r²SCAN gives NaLi5Mg2V8B18F2 (P3m1) an equilibrium morphology sphericity of 0.57.